DFT results

With ωB97X-D3(BJ), we obtain for gaseous P2⁻ (doublet, anion of: diphosphorus) a Hirshfeld charge on each P atom of -0.50 e and a Hirshfeld spin population ρ_spin of each P of 0.50.